Computed values

r²SCAN+rVV10 gives a freestanding (001)-oriented antipolar Pbca HfO2 thin film with a thickness of 6 cation layers (Miller indices referred to a 10.0 × 5.2 × 5.0 Å cell, under +3% biaxial strain, clean surfaces) (remark: not checked against measurements; it may have no barrier to the lower form; only metastable) a tensile surface stress along the 5.37 Å in-plane lattice vector (compression negative) of -4.50 N/m, a diagonal component of the surface stress tensor perpendicular to the 5.37 Å lattice vector (tension taken as positive) of -5.84 N/m and a shear surface stress along the 5.37 Å cell edge (absolute value) of 0.54 N/m.